Simulation summary

ferroelectric lithium tantalate (R3c, No. 161), Ba-for-Ta substitution (Ba_Ta) | r2SCAN meta-GGA | distance from the Ba atom to its nearest neighbour, O (charge +3): 2.52 Å | displacement of the Ba atom from the lattice site (charge +3): 0.46 Å | distance from the Ba atom to its nearest neighbour, O (charge +1): 2.41 Å | displacement of the Ba atom from the lattice site (charge +1): 0.51 Å | distance from the Ba atom to its nearest neighbour, O (charge -1): 2.41 Å | displacement of the Ba atom from the lattice site (charge -1): 0.65 Å